With DFT-PBE, we obtain for GaAl4P5 in I-4m2 (+0.5% biaxial strain in the (001) plane) a static ε_r of 10.9.
Calculations on LuYO3 in #156 with DFT-PBEsol yield a static ε_r of 19.0.